[GGA-PBEsol] RbLi2O3 [Imm2]: formation enthalpy = -1.2 eV per atom
[MS-PBEl] InTi2 [Cmcm]: formation enthalpy = -0.2 eV per atom
[DFT-LDA] AlB2-type Zn2Sc (remark: doubtful: it includes the strain energy of another functional's geometry): formation enthalpy = -0.4 eV per atom
[SCAN] Cd2Sr3BaSb4 [Cm] (remark: doubtful: it includes the strain energy of another functional's geometry): formation enthalpy = -1.0 eV per atom